Calculated properties

With HSE03, we obtain for a sheet of Mo3Se2S4 (remark: doubtful: it includes the strain energy of another functional's geometry) an energy of mixing from MoSe2 and MoS2 as such sheets of -2.266 meV/atom.